An In atom (neighbours O at 2.06, 2.11, 2.11, 2.17 and 2.36 Å; nearest metal Zn at 3.01 Å) in amorphous InGaZnO4 of low density (5.24 g/cm³) (defect-free, quenched sample 3) was studied in r²SCAN ΔSCF (remark: not checked against measurements; a learned potential made the glass), where its In 3d core-level shift (CLS) from the mean In binding energy in the pristine film equals -0.19 eV.